Computed values

Calculations on CoB (space group I41/amd) with hybrid DFT (HSE06) (remark: doubtful: it includes the strain energy of another functional's geometry) yield a ΔE (vs. Cmcm phase) of 26.97 meV per atom.
With WC, we obtain for alpha-zirconium monosilicide (remark: doubtful: it includes the strain energy of another functional's geometry) a ΔE (vs. Cmcm phase) of 0.15 meV per atom.